Calculated properties

Compound & Space group & Method & Total magnetic moment per atom [μ_B/atom] \\
\hline
SrHgSn & P63mc & r2SCAN & 0.0 \\
C15 LaOs2 & Fd-3m & r2SCAN & 0.0 \\